We ran DFT (r2SCAN) on NbPt5Al4 [Pmmm] and found that its EFG Vzz (Nb) is 2.54 ×10²¹ V/m², its EFG asymmetry parameter η at the Nb site is 0.98, its absolute value of eQV_zz/h at the niobium nucleus is 19.7 MHz and its frequency of the uppermost Nb NQR line is 3.01 MHz.

We ran DFT (r2SCAN) on AlC₂Hf₄Sn [No. 187] and found that its EFG Vzz (C) is 0.20 ×10²¹ V/m² and its EFG asymmetry parameter η at the C site is 0.00.

When Ir₃Ni₃Zr₂ [No. 47] is calculated with DFT (r2SCAN), the EFG Vzz (Zr) is 2.40 ×10²¹ V/m², the EFG asymmetry parameter η at the Zr site is 0.74, the absolute value of eQV_zz/h at the zirconium nucleus is 10.2 MHz and the frequency of the uppermost Zr NQR line is 2.82 MHz.

When AuBaCa₂ [No. 71] is calculated with DFT (r2SCAN), the EFG Vzz (Ba) is -6.65 ×10²¹ V/m², the EFG asymmetry parameter η at the Ba site is 0.36, the absolute value of eQV_zz/h at the barium nucleus is 37.9 MHz, the frequency of the uppermost Ba NQR line is 19.4 MHz, the EFG Vzz (Ca) is 2.03 ×10²¹ V/m² and the EFG asymmetry parameter η at the Ca site is 0.25.

We ran DFT (r2SCAN) on CuIn₅S₈ [No. 111] and found that its EFG Vzz (Cu) is -1.32 ×10²¹ V/m², its EFG asymmetry parameter η at the Cu site is 0.00, its absolute value of eQV_zz/h at the copper nucleus is 7.04 MHz and its frequency of the uppermost Cu NQR line is 3.52 MHz.

When CuK₃O₂ [No. 92] is calculated with DFT (r2SCAN), the EFG Vzz (Cu) is -11.1 ×10²¹ V/m², the EFG asymmetry parameter η at the Cu site is 0.04, the absolute value of eQV_zz/h at the copper nucleus is 58.8 MHz and the frequency of the uppermost Cu NQR line is 29.4 MHz.

We ran r²SCAN+rVV10 on Cl₅FTiTl₂ [No. 107] and found that its EFG Vzz (F) is 3.00 ×10²¹ V/m² and its EFG asymmetry parameter η at the F site is 0.00.

When BaLaPd₂ [No. 11] is calculated with DFT (r2SCAN), the EFG Vzz (Ba) is -6.43 ×10²¹ V/m², the EFG asymmetry parameter η at the Ba site is 0.51, the absolute value of eQV_zz/h at the barium nucleus is 36.7 MHz, the frequency of the uppermost Ba NQR line is 19.1 MHz, the EFG Vzz (La) is 4.52 ×10²¹ V/m² and the EFG asymmetry parameter η at the La site is 0.48.